{"formula": "ordered Hf0.375Ti0.625Si", "sg": "#6", "xc": "r2SCAN", "lattice constant a [angstrom]": 6.660, "unit-cell edge length b [angstrom]": 3.686, "cell length c [angstrom]": 10.16}
{"formula": "MoNb2TaGe8", "sg": "#6", "case": "Ga substitutional on Ge (site 1 of 8), substitution level 1/16", "xc": "r2SCAN", "substitution energy E_sub [eV]": 0.57}